DFT results

crystal & system & method & remark & ¹⁷O QCC (C_Q) [MHz] \\
\hline
a-InGaZnO$_4$ obtained at a quenching rate of 3 K ps⁻¹ & O atom (bonded to 2 In and 1 Zn; 3.59 Å from the defect) at an O vacancy (charge 0; the missing O was bonded to 2 In and 1 Zn; nearest metals In at 1.8 Å, In at 1.9 Å, Zn at 2.0 Å, Ga at 3.0 Å and Zn at 3.4 Å) & HSE06 on r2SCAN geometries & such values missed their lab check; a learned potential made the glass; the sign means little, as η is near 1 & 5.00 \\